First-principles data

[LDA] Ba2SrAg [R3m], (11-20) surface, 6.8 Å film: work function = 1.60 eV
[r2SCAN+SOC] NbMo3 [Immm]: volume = 16.2 Å³/atom
[HSE12s] RhClI2 [C2/m, no. 12], atomically thin sheet, 2 monolayers: mean electron effective mass = 1.53 m_e
[MACE-MPA-0+D3(BJ) (machine-learned potential)] ordered MgZn2In1.5Ga0.5O6 [Pm, no. 6]: volume = 12.6 Å³/atom
[PET-OMat-S (machine-learned potential)] Pb4SnS5 [R-3m, no. 166]: formation energy = -0.53 eV/atom
[r2SCAN] Cs4NiAs2 [R-3m, no. 166], neutral V_Cs defect (4-fold site), calculated in a cell of 28 atoms: mean outward shift of the defect site's first shell of neighbours = 0.194 Å, largest shift of a host atom = 0.273 Å
[r2SCAN] Zn4SSePoTe [I-4, no. 82]: mean electron effective mass = 0.10 m_e
[BEEF-vdW] Au2Ga5(0 0 1) [C2/c, no. 15], t_film = 12.3 Å: density of states within about 0.2 eV of the Fermi level = 0.336 states/eV per atom
[HSE12] ordered In0.2Ga0.4Al0.4N [I4mm, no. 107]: mean electron effective mass = 0.53 m_e
[HSE06] ordered Mg0.4Zn0.6Se0.4Te0.6(11-20) [R3m, no. 160], t_film = 6.4 Å: surface energy = 0.33 J/m2
[HISS] K2OsO2Cl4(1 0 1) [I4/mmm, no. 139], t_film = 16.3 Å: computed smallest direct gap = 4.168 eV
[r2SCAN] Rh2In3(0001) [P-3m1, no. 164], t_film = 16.4 Å: work function = 4.36 eV